Relaxed structures from a DFT study of these cases:
- an O vacancy with added Cl near the interface of Al2O3 on As-terminated In0.5Ga0.5As(001)
- an O vacancy near the interface of Al2O3 on As-terminated In0.5Ga0.5As(001)

They can include metastable forms and reference structures, such as a clean host or a free molecule. Learned potentials proposed many of the starting structures, and made any amorphous part.

A periodic cell (Al58As56ClGa24H4In24O80, net moment 1 μB), relaxed in r2SCAN:
247
Lattice="11.849 0 0 0 11.7451 0 -0.5169 -0.4714 31.2563" pbc="T T T"
As 0.931 0.715 0.235
As 7.961 2.08 0.249
As 4.137 4.706 0.215
As 8.121 7.719 0.27
As 10.647 4.814 0.414
H 5.247 5.725 0.419
As 0.667 6.484 0.517
As 3.481 9.33 0.631
As 9.608 9.68 0.645
In 11.811 2.737 1.57
In 5.803 8.702 1.556
Ga 2.659 11.442 1.603
Ga 8.534 -0.01 1.74
In 5.729 2.921 1.682
Ga 2.628 5.7 1.913
Ga 9.011 5.913 1.87
In 11.694 8.591 1.898
As 4.122 1.275 3.004
As 10.097 1.361 3.108
As 7.397 4.389 3.114
As 4.201 7.17 3.183
As 7.271 10.151 3.207
As 1.434 4.087 3.299
As 1.412 10.106 3.304
As 10.148 7.256 3.52
Ga 8.704 2.801 4.573
In 5.674 11.638 4.636
Ga 2.869 2.69 4.666
In 5.732 5.692 4.688
Ga 2.827 8.613 4.674
In 11.604 11.593 4.661
In 11.738 5.614 4.775
Ga 8.668 8.724 4.763
As 1.449 1.256 6.114
As 7.347 1.326 6.073
As 4.195 4.163 6.149
As 4.15 10.119 6.137
As 10.048 4.19 6.151
As 1.482 7.148 6.16
As 7.317 7.188 6.153
As 10.067 10.143 6.192
In 5.789 2.736 7.635
In 11.704 2.734 7.581
Ga 2.826 5.658 7.583
Ga 8.705 5.711 7.592
In 11.694 8.619 7.604
In 5.746 8.659 7.624
Ga 2.782 11.549 7.615
Ga 8.699 11.616 7.584
As 10.098 1.278 9.045
As 1.447 4.218 9.043
As 4.177 7.12 9.043
As 4.171 1.262 9.082
As 7.364 4.244 9.08
As 10.079 7.158 9.073
As 1.438 10.08 9.088
As 7.368 10.13 9.056
Ga 2.808 2.76 10.512
Ga 8.756 2.758 10.486
In -0.175 5.654 10.517
Ga 2.822 8.569 10.5
Ga 8.719 8.659 10.532
In -0.174 11.556 10.541
In 5.745 5.685 10.563
In 5.788 11.558 10.561
As 1.428 1.32 11.966
As 7.407 1.325 11.977
As 4.182 4.175 12.035
As 10.108 4.154 11.99
As 1.45 7.106 11.955
As 7.338 7.183 11.994
As 4.227 9.998 11.952
As 10.083 10.11 12.029
Ga 2.85 11.531 13.27
Ga 8.7 5.646 13.357
In -0.131 8.585 13.408
Ga 8.749 -0.095 13.488
In -0.156 2.725 13.54
In 5.829 2.728 13.515
Ga 2.773 5.638 13.454
In 5.801 8.623 13.577
As 1.463 10.174 14.73
As 4.231 1.109 14.792
As 10.089 7.048 14.77
As 4.08 7.121 14.942
As 1.46 4.168 15.015
As 7.372 4.296 14.963
As 7.433 10.198 14.963
As 10.12 1.301 15.102
Ga 8.965 8.704 16.209
Ga 2.867 2.496 16.285
Ga 2.789 8.782 16.255
In -0.233 5.649 16.378
Ga 8.718 2.879 16.485
In 5.631 5.645 16.452
In -0.111 11.411 16.455
In 5.66 11.442 16.517
As 0.753 7.867 17.434
As 7.288 7.446 17.551
As 1.976 0.655 17.713
As 4.495 3.567 17.683
H 8.415 0.347 17.845
As 7.298 1.374 17.864
As 10.719 9.429 17.853
As 4.054 9.943 18.012
As 10.07 4.443 18.109
H 1.121 7.627 18.884
Al 8.791 6.345 19.129
Al 5.838 8.545 19.176
Al 2.951 3.997 19.392
Cl 6.82 5.051 19.524
O 9.607 -0.262 19.739
O 1.338 4.694 19.744
O -0.026 1.948 19.923
Al -0.208 3.741 19.861
O 6.772 9.817 19.987
Al 1.565 1.08 20.06
O 9.367 7.501 20.226
Al 7.448 1.785 20.345
O 4.487 0.388 20.408
Al 10.373 1.055 20.498
O 9.136 2.356 20.535
O 2.716 2.498 20.459
Al 8.322 10.626 20.478
O 3.714 5.193 20.557
O 5.211 7.637 20.738
O 5.994 2.726 20.798
Al 5.675 10.998 20.817
Al 4.389 1.995 20.857
Al 5.308 5.872 20.895
Al 2.029 5.864 21.03
O 7.211 0.181 21.104
O 1.22 -0.073 21.295
O 2.567 7.538 21.39
O 11.15 3.85 21.593
O 0.315 6.458 21.618
Al 9.97 8.236 21.637
O 8.729 5.008 21.726
O -0.24 8.994 21.857
O 9.113 9.839 21.853
Al 9.295 3.423 21.998
Al 4.022 8.423 21.98
O 4.769 10.077 22.079
O 10.526 0.745 22.271
O 6.123 5.278 22.38
Al 1.072 7.901 22.398
Al 0.709 10.465 22.387
O 4.273 2.756 22.533
Al 6.13 3.45 22.458
O 1.891 4.834 22.531
O 7.737 2.602 22.607
Al 0.071 5.056 22.624
Al 7.964 5.979 22.908
Al 2.653 3.349 22.958
O 9.326 7.248 23.003
O 2.025 9.434 23.003
Al 9.735 10.845 23.185
Al 11.368 1.893 23.347
O 1.216 2.454 23.395
Al 4.785 11.028 23.639
O 5.86 0.82 23.709
O 10.047 3.036 23.68
O 4.115 7.756 23.667
O 11.426 10.753 23.815
O 8.484 0.063 23.981
Al 7.47 1.505 23.959
O 1.215 7.379 24.106
O 3.525 0.552 24.164
O 7.095 7.173 24.179
O 6.051 3.243 24.287
O 11.401 5.221 24.335
Al 4.616 1.997 24.443
O 8.262 4.943 24.448
O 6.151 10.111 24.419
O 9.081 9.511 24.542
Al 8.818 7.79 24.614
Al 2.595 8.606 24.575
O 3.199 3.368 24.708
Al 5.414 7.247 24.751
Al 9.9 4.34 24.897
O 3.776 9.995 24.881
Al 7.749 10.519 24.997
O -0.122 1.424 25.051
Al 6.651 4.667 25.137
Al 1.445 2.391 25.29
O 5.111 5.558 25.298
Al 0.778 6.149 25.319
Al -0.17 -0.284 25.404
Al 3.011 -0.272 25.705
O 7.879 1.692 25.773
Al 3.609 4.687 25.866
O 2.432 5.924 25.945
O 1.339 10.76 25.932
O 9.548 7.041 25.974
Al 5.345 9.892 26.028
O 2.43 1.319 26.325
O 4.93 1.995 26.264
O 0.926 3.687 26.303
O 5.338 8.128 26.304
O 2.244 8.464 26.335
O 9.832 3.488 26.443
O 10.273 0.024 26.489
Al 9.529 1.686 26.562
O 7.137 10.29 26.631
Al 6.551 2.331 26.767
O 6.782 4.096 26.77
O 0.278 6.752 26.914
O 4.419 11.147 26.902
Al 10.565 7.584 27.266
O 11.143 9.276 27.294
Al 1.132 9.577 27.351
O 3.513 3.886 27.481
Al 2.123 7.003 27.487
Al 3.495 2.066 27.556
Al 1.082 3.673 28.028
Al 5.203 7.631 28.032
Al 10.622 10.849 28.012
O 3.827 6.539 28.238
O 9.377 1.937 28.344
Al 9.681 3.717 28.288
Al 7.696 10.031 28.299
O 6.897 2.024 28.432
Al 6.748 4.858 28.358
O 6.583 6.594 28.421
O 8.406 8.474 28.4
O 0.468 11.166 28.372
O 1.856 2.159 28.66
O 11.33 4.117 28.716
O 1.666 5.319 28.722
O 1.764 8.466 28.671
Al 4.752 11.242 28.667
O 8.457 4.92 28.763
O 4.703 9.168 28.774
O 9.055 11.123 28.768
O 4.453 1.36 28.914
O 10.332 6.771 28.853
Al 3.612 4.915 29.003
O 6.543 11.183 29.042
Al 8.433 6.863 29.107
Al 8.012 0.824 29.213
O 5.428 4.113 29.243
O 2.979 11.052 29.202
Al 1.556 0.475 29.367
Al -0.105 5.747 29.373
Al 3.064 9.284 29.586
Al 5.676 2.369 29.714
H 9.531 9.395 30.475

A periodic cell (Al58As56ClGa24H4In24O80, charge -1), relaxed in r2SCAN:
247
Lattice="11.849 0 0 0 11.7451 0 -0.5169 -0.4714 31.2563" pbc="T T T"
As 0.941 0.74 0.211
As 7.995 2.104 0.203
As 4.172 4.722 0.199
As 8.121 7.729 0.25
As 10.642 4.829 0.398
H 5.277 5.745 0.413
As 0.665 6.495 0.496
As 3.483 9.362 0.639
As 9.604 9.69 0.638
In 11.803 2.754 1.558
In 5.8 8.716 1.56
Ga 2.656 11.474 1.602
Ga 8.537 0.012 1.72
In 5.741 2.937 1.66
Ga 2.63 5.714 1.886
Ga 9.005 5.931 1.86
In 11.69 8.602 1.89
As 4.115 1.306 2.997
As 10.085 1.383 3.102
As 7.386 4.41 3.108
As 4.182 7.186 3.175
As 7.262 10.181 3.194
As 1.423 4.113 3.282
As 1.395 10.132 3.295
As 10.132 7.277 3.515
Ga 8.683 2.822 4.572
In 5.65 11.656 4.632
Ga 2.844 2.716 4.663
In 5.703 5.705 4.686
Ga 2.8 8.632 4.669
In 11.58 11.609 4.663
In 11.716 5.628 4.771
Ga 8.644 8.746 4.761
As 1.411 1.288 6.111
As 7.31 1.356 6.069
As 7.27 7.222 6.148
As 4.117 10.143 6.132
As 4.154 4.192 6.153
As 10.013 4.217 6.15
As 1.443 7.177 6.156
As 10.026 10.174 6.193
Ga 8.65 -0.1 7.594
In 5.743 2.757 7.64
In 11.657 2.757 7.596
Ga 2.774 5.685 7.592
Ga 8.651 5.739 7.59
In 11.645 8.641 7.609
In 5.697 8.686 7.643
Ga 2.741 11.574 7.613
As 4.116 1.291 9.082
As 10.034 1.314 9.058
As 1.384 4.256 9.054
As 7.301 4.281 9.08
As 4.107 7.155 9.054
As 10.011 7.193 9.067
As 1.38 10.117 9.081
As 7.311 10.173 9.072
In 11.618 -0.159 10.549
Ga 2.747 2.786 10.521
Ga 8.68 2.797 10.507
In 11.583 5.684 10.528
Ga 2.73 8.595 10.519
In 5.724 -0.145 10.591
In 5.672 5.717 10.577
Ga 8.658 8.693 10.552
As 4.144 10.028 11.946
As 1.348 1.366 11.972
As 7.326 1.385 12.01
As 4.098 4.211 12.043
As 10.017 4.197 12.015
As 1.317 7.153 11.973
As 7.268 7.214 11.999
As 10.033 10.144 12.038
Ga 2.759 -0.191 13.268
Ga 2.627 5.647 13.444
Ga 8.607 5.686 13.407
Ga 8.707 -0.047 13.492
In 11.609 8.62 13.505
In 5.756 2.809 13.572
In 11.61 2.772 13.564
In 5.705 8.641 13.578
As 4.089 1.197 14.767
As 1.385 10.231 14.772
As 3.926 7.143 14.873
As 9.92 7.109 14.866
As 7.352 10.243 14.904
As 10.052 1.347 15.121
As 1.322 4.233 15.065
As 7.275 4.393 15.057
Ga 2.654 2.468 16.337
Ga 8.7 8.722 16.332
Ga 2.782 8.857 16.282
In 5.564 -0.23 16.399
Ga 8.697 2.96 16.533
In 5.4 5.708 16.481
In 11.492 5.746 16.472
In -0.174 11.487 16.539
As 0.681 7.968 17.479
As 4.379 3.524 17.617
As 6.519 7.881 17.598
H 8.37 0.311 17.735
As 2.035 0.52 17.72
As 7.269 1.356 17.776
As 4.626 9.55 17.878
As 10.576 9.48 17.862
As 9.962 4.522 18.207
H 0.982 7.693 18.937
Cl 6.687 4.914 19.288
Al 2.944 3.921 19.412
O 9.632 -0.212 19.735
Al -0.21 3.758 19.827
O 1.355 4.667 19.761
Al 1.554 1.057 20.017
O -0.014 1.972 19.952
Al 8.839 6.058 20.049
Al 6.869 7.873 20.086
Al 7.457 1.715 20.211
O 9.986 7.33 20.173
O 6.985 9.63 20.205
O 4.528 0.273 20.355
Al 10.394 1.088 20.51
O 9.115 2.35 20.524
O 2.74 2.439 20.528
Al 8.42 10.638 20.533
O 3.726 5.097 20.576
Al 5.704 10.828 20.692
Al 4.424 1.871 20.838
O 6.027 2.629 20.79
Al 5.346 5.69 20.881
O 7.206 0.137 21.012
O 5.298 7.454 20.97
Al 2.08 5.816 21.057
O 1.256 -0.068 21.301
O 2.65 7.483 21.431
O 8.751 5.008 21.546
O 11.133 3.892 21.567
Al 10.164 8.208 21.618
O 0.417 6.441 21.685
O 9.285 9.812 21.835
O -0.101 8.996 21.916
Al 9.32 3.396 21.984
Al 4.115 8.331 22.024
O 4.831 10.001 22.062
O 10.529 0.768 22.286
O 6.18 5.116 22.351
Al 1.182 7.878 22.442
Al 0.836 10.461 22.411
O 4.324 2.632 22.536
Al 6.159 3.316 22.458
O 1.923 4.721 22.527
Al 0.128 5.019 22.629
O 7.806 2.598 22.65
Al 7.896 6.08 22.709
Al 2.679 3.214 22.893
O 9.417 7.196 22.942
O 2.124 9.421 23.047
Al 9.841 10.808 23.188
Al 11.369 1.87 23.394
O 1.239 2.343 23.435
Al 4.867 10.975 23.607
O 5.939 0.773 23.716
O 10.1 3.079 23.662
O 4.157 7.725 23.73
O -0.318 10.816 23.819
Al 7.556 1.44 23.948
O 8.554 -0.008 23.964
O 3.594 0.501 24.148
O 7.137 7.184 24.125
O 1.298 7.362 24.149
O 6.077 3.196 24.293
O 8.3 4.967 24.292
O -0.38 5.214 24.335
Al 4.67 1.949 24.433
O 6.226 10.053 24.405
O 9.175 9.44 24.528
Al 8.895 7.71 24.552
Al 2.679 8.58 24.606
O 3.231 3.327 24.677
Al 5.483 7.242 24.771
Al 9.919 4.411 24.864
O 3.861 9.972 24.899
Al 6.716 4.655 25.04
Al 7.832 10.443 24.978
O -0.19 1.48 25.155
Al 1.492 2.401 25.299
O 5.178 5.54 25.266
Al 0.861 6.101 25.33
Al -0.106 -0.274 25.433
Al 3.081 -0.296 25.696
O 7.994 1.69 25.726
Al 3.676 4.656 25.822
O 9.619 6.959 25.929
O 1.401 10.753 25.94
O 2.519 5.91 25.958
Al 5.417 9.885 26.022
O 2.483 1.305 26.303
O 4.999 1.967 26.256
O 0.992 3.71 26.301
O 5.418 8.121 26.324
O 9.879 3.536 26.401
O 2.317 8.458 26.364
O 10.307 -0.046 26.48
Al 9.684 1.693 26.476
O 7.208 10.287 26.616
Al 6.643 2.334 26.692
O 6.872 4.104 26.696
O 0.348 6.718 26.921
O 4.482 11.136 26.904
Al 10.625 7.542 27.227
O 11.2 9.234 27.288
Al 1.187 9.557 27.357
Al 3.566 2.05 27.532
O 3.579 3.87 27.454
Al 2.195 6.987 27.496
Al 1.144 3.672 28.028
Al 5.264 7.629 28.046
Al 10.665 10.807 28.003
Al 9.74 3.721 28.232
O 9.477 1.932 28.272
Al 6.81 4.843 28.297
O 3.892 6.533 28.252
Al 7.747 10.033 28.291
O 6.979 2.028 28.366
O 6.641 6.578 28.405
O 8.44 8.469 28.387
O 0.51 11.141 28.366
O 1.909 2.145 28.637
O -0.465 4.115 28.702
O 8.51 4.906 28.733
O 1.731 5.306 28.721
O 1.812 8.448 28.687
Al 4.806 11.236 28.665
O 10.37 6.76 28.823
O 4.751 9.161 28.795
O 9.113 11.113 28.773
O 4.516 1.354 28.902
Al 3.687 4.896 28.98
O 6.596 11.185 29.024
Al 8.473 6.853 29.087
Al 8.103 0.846 29.157
O 5.495 4.101 29.201
O 3.024 11.051 29.193
Al -0.054 5.751 29.343
Al 1.595 0.468 29.352
Al 3.107 9.283 29.592
Al 5.763 2.358 29.657
H 9.531 9.407 30.47

A periodic cell (Al58As56ClGa24H4In24O80, charge -1), relaxed in r2SCAN:
247
Lattice="11.849 0 0 0 11.7451 0 -0.5169 -0.4714 31.2563" pbc="T T T"
As 7.971 2.175 0.106
As 4.18 4.747 0.214
As 0.884 0.734 0.261
As 10.635 4.851 0.346
As 0.656 6.523 0.346
As 8.104 7.799 0.269
H 5.273 5.786 0.41
As 9.629 9.738 0.614
As 3.452 9.384 0.711
In 11.788 2.8 1.545
In 5.766 2.953 1.607
In 5.791 8.757 1.584
Ga 2.635 11.508 1.641
Ga 8.545 0.06 1.668
Ga 2.591 5.766 1.818
Ga 9.032 5.94 1.841
In 11.745 8.589 1.815
As 4.143 1.335 2.981
As 10.083 1.414 3.083
As 7.405 4.418 3.086
As 4.182 7.189 3.159
As 7.296 10.217 3.177
As 1.439 4.148 3.251
As 1.382 10.129 3.302
As 10.167 7.31 3.472
In 5.681 -0.064 4.611
Ga 2.873 2.748 4.627
Ga 8.703 2.843 4.56
In 11.582 11.631 4.64
In 5.729 5.718 4.656
In 11.742 5.659 4.739
Ga 2.827 8.644 4.655
Ga 8.681 8.764 4.732
As 1.456 1.294 6.076
As 7.355 1.358 6.063
As 4.201 4.195 6.135
As 10.065 4.226 6.128
As 1.489 7.175 6.146
As 7.321 7.221 6.12
As 4.166 10.149 6.111
As 10.065 10.176 6.183
Ga 8.704 -0.098 7.583
In 5.798 2.766 7.621
In 11.721 2.768 7.565
Ga 2.834 5.687 7.575
Ga 8.715 5.743 7.564
In 5.761 8.693 7.613
In 11.704 8.651 7.587
Ga 2.798 11.583 7.582
As 10.115 1.31 9.035
As 1.466 4.241 9.042
As 4.189 7.15 9.033
As 4.189 1.283 9.066
As 7.384 4.27 9.059
As 10.092 7.181 9.05
As 1.461 10.11 9.06
As 7.384 10.157 9.063
In -0.138 -0.156 10.518
Ga 2.839 2.777 10.509
Ga 8.772 2.788 10.486
In -0.168 5.679 10.509
In 5.769 5.713 10.544
Ga 2.824 8.592 10.497
Ga 8.749 8.675 10.53
In 5.808 -0.15 10.571
As 4.244 10.015 11.936
As 1.454 1.342 11.961
As 7.434 1.362 11.994
As 4.223 4.194 12.023
As 10.132 4.173 11.996
As 1.44 7.13 11.959
As 7.377 7.184 11.985
As 10.149 10.12 12.007
Ga 2.871 11.543 13.267
Ga 2.778 5.636 13.427
Ga 8.731 5.656 13.384
Ga 8.827 -0.082 13.452
In -0.116 2.756 13.549
In -0.109 8.611 13.472
In 5.818 8.618 13.547
In 5.88 2.791 13.559
As 4.22 1.174 14.766
As 10.058 7.088 14.834
As 1.528 10.189 14.777
As 4.081 7.119 14.893
As 7.484 10.204 14.87
As 1.5 4.19 15.027
As 7.431 4.354 15.05
As 10.197 1.279 15.088
Ga 8.859 8.707 16.292
Ga 2.958 8.849 16.305
Ga 2.82 2.438 16.372
In -0.117 5.777 16.362
In 5.716 11.48 16.368
Ga 8.831 2.854 16.486
In 5.577 5.67 16.487
In -0.01 11.46 16.541
As 0.837 7.973 17.479
As 4.557 3.524 17.629
As 6.71 7.849 17.582
As 2.201 0.458 17.732
H 8.464 0.238 17.803
As 7.376 1.304 17.766
As 10.704 9.45 17.87
As 4.824 9.533 17.922
As 10.384 4.349 18.07
H 1.119 7.633 18.928
Cl 7.148 4.813 19.063
Al 3.198 3.966 19.459
O 0.079 1.973 19.819
O 1.583 4.755 19.815
Al 9.096 5.428 19.831
Al 0.056 3.749 19.862
Al 7.51 7.839 19.894
O 9.777 11.409 19.917
Al 1.618 1.048 19.998
Al 7.428 1.674 20.206
O 9.251 7.232 20.152
O 7.102 9.525 20.22
Al 10.452 1.139 20.415
O 9.079 2.326 20.361
O 2.835 2.443 20.443
O 4.543 0.208 20.506
O 3.974 5.134 20.675
Al 8.474 10.602 20.664
Al 5.699 10.676 20.696
O 6.034 2.592 20.852
O 7.201 0.067 20.992
Al 4.437 1.82 20.957
Al 2.364 5.827 21.065
O 6.973 6.819 21.221
O 1.127 0 21.298
Al 5.335 6.149 21.439
O 11.311 3.888 21.542
O 8.884 4.762 21.484
O 2.367 7.518 21.481
Al 10.151 7.88 21.629
O -0.264 9.036 21.765
O -0.234 6.633 21.896
O 9.161 9.545 21.907
Al 9.434 3.087 22.007
O 4.754 9.888 22.085
O 10.48 1.334 22.168
Al 3.991 8.195 22.171
Al 0.61 10.492 22.322
Al 6.2 3.216 22.549
Al 7.923 5.844 22.5
Al 0.934 7.93 22.503
O 4.288 2.699 22.596
O 1.877 4.975 22.551
O 6.221 5 22.621
O 7.848 2.435 22.692
Al 0.021 5.102 22.698
Al 2.706 3.465 22.982
O 9.145 7.105 22.96
O 1.861 9.496 23.082
Al 11.454 2.093 23.353
O 1.283 2.574 23.382
Al 9.606 10.207 23.442
Al 4.721 10.959 23.592
O 5.871 0.742 23.694
O 10.162 3.248 23.715
O 11.249 10.777 23.742
Al 7.56 1.22 23.928
O 3.817 7.763 23.927
O 8.436 -0.315 23.988
O 3.516 0.549 24.159
O 8.309 5.056 24.252
O 0.998 7.514 24.255
O 6.085 3.182 24.398
O -0.401 5.274 24.445
O 6.006 9.974 24.446
Al 4.622 1.971 24.454
O 6.837 6.938 24.61
O 3.167 3.38 24.735
Al 8.626 7.306 24.664
Al 2.401 8.716 24.666
O 8.906 9.1 24.694
Al 9.872 4.504 24.946
Al 6.566 4.929 24.864
O 3.668 10.03 24.922
O -0.042 1.446 24.971
Al 5.124 7.218 24.961
Al 7.606 10.222 25.034
Al -0.199 -0.236 25.309
Al 1.494 2.424 25.281
O 4.868 5.501 25.287
Al 0.644 6.28 25.491
Al 2.953 -0.243 25.708
O 7.945 1.641 25.664
Al 3.438 4.685 25.92
O 1.263 10.758 25.894
O 9.617 6.771 25.998
O 2.301 5.972 26.061
Al 5.186 9.882 26.068
O 2.413 1.325 26.345
O 4.916 1.981 26.261
O 10.298 0.092 26.437
O 9.773 3.542 26.439
O 0.948 3.653 26.352
O 2.121 8.486 26.425
Al 9.524 1.745 26.528
Al 6.571 2.526 26.459
O 5.108 8.156 26.455
O 6.809 4.3 26.566
O 7.004 10.187 26.658
O 4.32 11.148 26.959
O 0.18 6.746 27.217
O 11.069 9.304 27.288
Al 10.295 7.68 27.375
Al 1.056 9.605 27.403
Al 3.524 2.05 27.55
O 3.478 3.867 27.51
Al 2.118 7.05 27.598
Al 10.61 10.918 27.956
Al 1.083 3.643 28.073
O 6.914 2.094 28.172
Al 6.725 4.938 28.197
Al 5.137 7.685 28.167
O 8.519 8.438 28.222
O 9.401 1.951 28.32
Al 9.65 3.755 28.281
O 3.792 6.57 28.344
Al 7.698 10.004 28.269
O 0.453 11.174 28.382
O 6.562 6.677 28.452
O 1.851 2.14 28.704
O 11.308 4.172 28.663
O 8.396 4.94 28.734
O 9.025 11.139 28.672
Al 4.739 11.268 28.707
O 1.7 5.277 28.752
O 1.736 8.527 28.759
O 4.488 1.382 28.918
O 10.212 6.795 28.938
O 4.677 9.225 28.911
Al 3.603 4.902 29.018
O 6.555 11.197 29.006
Al 7.973 0.872 29.052
O 5.448 4.164 29.137
Al -0.092 5.874 29.077
Al 8.375 6.859 29.147
O 2.967 11.111 29.289
Al 1.53 0.492 29.406
Al 5.772 2.429 29.524
Al 3.02 9.355 29.68
H 9.527 9.448 30.433

A periodic cell (Al58As56ClGa24H4In24O80, charge +1), relaxed in r2SCAN:
247
Lattice="11.849 0 0 0 11.7451 0 -0.5169 -0.4714 31.2563" pbc="T T T"
As 0.921 0.707 0.234
As 7.962 2.096 0.237
As 4.16 4.702 0.211
As 8.105 7.719 0.257
As 10.617 4.789 0.405
H 5.264 5.721 0.449
As 0.644 6.457 0.52
As 3.458 9.321 0.644
As 9.588 9.678 0.648
In 11.785 2.72 1.567
In 5.783 8.695 1.558
Ga 2.636 11.431 1.613
Ga 8.513 -0.015 1.737
In 5.721 2.897 1.667
Ga 2.611 5.678 1.901
Ga 8.982 5.902 1.858
In 11.672 8.571 1.89
As 4.096 1.268 3.007
As 10.067 1.353 3.116
As 7.366 4.376 3.115
As 4.167 7.156 3.183
As 7.245 10.141 3.211
As 1.406 4.073 3.297
As 1.376 10.089 3.307
As 10.115 7.243 3.516
Ga 8.665 2.79 4.572
In 5.635 11.619 4.633
Ga 2.83 2.671 4.665
In 5.686 5.667 4.682
Ga 2.786 8.592 4.671
In 11.56 11.568 4.659
In 11.697 5.595 4.766
Ga 8.631 8.703 4.762
As 1.402 1.236 6.117
As 7.302 1.311 6.078
As 4.103 10.104 6.14
As 4.147 4.147 6.159
As 10.003 4.178 6.156
As 1.433 7.131 6.163
As 7.265 7.167 6.153
As 10.018 10.127 6.201
In 5.736 2.711 7.635
In 11.65 2.71 7.576
Ga 2.768 5.637 7.58
Ga 8.641 5.685 7.589
In 5.697 8.643 7.617
In 11.642 8.598 7.601
Ga 2.73 11.528 7.614
Ga 8.644 11.601 7.585
As 1.383 4.198 9.048
As 4.122 7.104 9.04
As 4.112 1.244 9.093
As 10.04 1.261 9.058
As 7.308 4.21 9.1
As 10.003 7.147 9.067
As 1.379 10.062 9.099
As 7.3 10.126 9.069
Ga 2.739 2.735 10.509
Ga 8.688 2.715 10.51
In 11.57 5.617 10.49
Ga 2.764 8.544 10.491
Ga 8.651 8.65 10.522
In 11.617 11.542 10.546
In 5.673 5.658 10.553
In 5.718 11.545 10.581
As 1.35 7.07 11.913
As 1.357 1.312 11.985
As 7.338 1.293 12.04
As 10.035 4.121 12.017
As 4.104 4.155 12.041
As 7.271 7.165 11.986
As 4.154 9.973 11.968
As 10.011 10.097 12.039
Ga 8.614 5.628 13.337
Ga 2.779 11.515 13.271
Ga 2.62 5.579 13.41
In -0.169 8.583 13.371
Ga 8.692 -0.142 13.54
In 5.764 2.747 13.54
In 11.615 2.698 13.575
In 5.723 8.572 13.569
As 1.319 10.227 14.744
As 4.171 1.095 14.783
As 10.082 6.971 14.754
As 3.872 7.13 14.841
As 7.29 4.367 15.027
As 7.363 10.105 15.04
As 1.384 4.118 15.078
As 10.036 1.293 15.168
Ga 9.17 8.785 16.03
Ga 2.705 8.866 16.205
Ga 2.742 2.356 16.33
In 5.268 5.531 16.311
Ga 8.588 2.862 16.504
In -0.246 5.67 16.453
In 5.594 11.467 16.537
In -0.142 11.492 16.585
As 0.718 7.901 17.477
As 4.462 3.429 17.646
As 2.065 0.459 17.771
As 5.841 7.76 17.81
H 8.384 0.354 17.883
As 7.257 1.371 17.938
As 10.625 9.384 17.889
As 4.212 9.709 17.971
As 10.035 4.502 18.216
H 1.084 7.662 18.93
Al 2.89 3.982 19.287
Cl 6.834 5.093 19.378
O 9.706 -0.186 19.739
O 1.308 4.7 19.692
Al 4.953 6.435 19.655
O 0.033 2 19.95
Al -0.198 3.763 19.877
Al 8.886 5.758 19.997
Al 6.961 8.126 19.962
Al 1.603 1.089 20.053
O 3.636 5.416 20.148
O 6.966 9.846 20.089
O 4.544 0.419 20.41
Al 7.488 1.883 20.439
O 2.765 2.534 20.424
O 8.66 7.523 20.415
Al 10.454 1.117 20.525
O 9.204 2.422 20.549
Al 8.401 10.818 20.526
Al 4.439 2.043 20.83
O 6.027 2.835 20.789
Al 5.703 10.983 20.788
Al 2.06 5.936 20.923
O 5.516 7.536 20.982
O 7.214 0.262 21.105
O 1.19 -0.039 21.308
O 2.668 7.585 21.383
O 11.172 3.934 21.612
O 8.8 5.067 21.63
O 0.378 6.47 21.583
Al 9.873 8.329 21.697
O -0.278 8.965 21.819
O 9.132 9.933 21.867
Al 4.209 8.314 22.026
O 4.818 10.038 22.049
Al 9.373 3.41 22.067
O 10.552 0.791 22.292
O 2.052 4.891 22.414
Al 1.117 7.926 22.387
Al 0.682 10.476 22.384
O 4.331 2.799 22.521
Al 6.145 3.469 22.49
O 7.787 2.607 22.564
Al 0.239 5.055 22.64
O 6.417 5.146 22.923
Al 2.738 3.413 22.969
Al 8.005 5.971 23.017
O 9.338 7.265 23.01
O 1.958 9.457 23.038
Al 9.742 10.9 23.246
Al 11.456 1.905 23.352
O 1.239 2.617 23.366
Al 4.79 11.006 23.617
O 5.862 0.773 23.671
O 10.126 3.032 23.701
O 4.153 7.764 23.724
O 11.423 10.749 23.822
O 8.459 0.096 23.973
Al 7.439 1.548 23.985
O 1.264 7.352 24.079
O 3.523 0.558 24.151
O 6.16 3.07 24.338
O -0.337 5.211 24.334
O 7.171 7.192 24.316
O 6.154 10.084 24.407
Al 4.647 1.951 24.474
O 8.452 4.934 24.453
O 9.091 9.545 24.526
Al 2.615 8.616 24.575
O 3.253 3.374 24.716
Al 8.861 7.82 24.671
Al 5.448 7.229 24.806
Al 6.682 4.696 24.908
O 3.786 10.01 24.869
O 0.042 1.385 24.987
Al 10.035 4.32 24.952
Al 7.736 10.538 24.982
Al 1.522 2.415 25.292
O 5.12 5.54 25.297
Al 0.823 6.186 25.349
Al -0.113 -0.285 25.409
Al 3.035 -0.264 25.712
O 7.916 1.676 25.797
Al 3.651 4.696 25.891
O 1.38 10.756 25.943
O 2.463 5.924 25.968
O 9.658 7.074 25.974
Al 5.355 9.89 26.025
O 2.477 1.328 26.337
O 4.953 1.986 26.286
O 0.956 3.679 26.317
O 5.334 8.139 26.333
O 2.258 8.459 26.329
O 10.347 0.078 26.49
O 9.91 3.456 26.48
Al 9.525 1.688 26.621
O 6.831 4.17 26.638
O 7.153 10.283 26.618
Al 6.581 2.415 26.714
O 4.433 11.138 26.908
O 0.319 6.768 26.952
Al 10.608 7.618 27.307
O 11.183 9.308 27.3
Al 1.172 9.587 27.362
O 3.529 3.887 27.495
Al 2.168 7.011 27.509
Al 3.531 2.068 27.577
Al 1.13 3.68 28.043
Al 10.671 10.885 28.021
Al 5.234 7.655 28.06
Al 6.788 4.891 28.248
Al 9.724 3.723 28.33
O 3.866 6.554 28.255
Al 7.74 10.041 28.279
O 9.405 1.946 28.397
O 6.934 2.085 28.387
O 6.629 6.627 28.4
O 8.47 8.488 28.383
O 0.519 11.182 28.382
O 1.897 2.163 28.68
O -0.472 4.128 28.735
O 8.487 4.941 28.719
O 1.709 5.335 28.735
O 1.815 8.487 28.677
O 9.086 11.147 28.739
Al 4.79 11.261 28.674
O 4.744 9.189 28.811
O 4.502 1.377 28.927
O 10.368 6.785 28.877
Al 3.667 4.926 29.008
O 6.588 11.209 29.017
Al 8.457 6.87 29.095
Al 8.014 0.844 29.193
O 5.477 4.16 29.189
O 3.024 11.076 29.234
Al 1.593 0.488 29.389
Al -0.057 5.764 29.367
Al 3.101 9.308 29.61
Al 5.726 2.421 29.678
H 9.504 9.411 30.479
